SnCu3 in P63/mmc, no. 194 was studied in isotropic Eliashberg theory in r2SCAN, where its isotropic Eliashberg Tc (r2SCAN) equals 0.0 K. Measurements on SnCu3 (phase not stated) find a superconducting temperature of 1.31 K.